Calculations on LiMgSc3V2N6 (R3m) with DFT-r2SCAN yield a bulk modulus K of 193 GPa.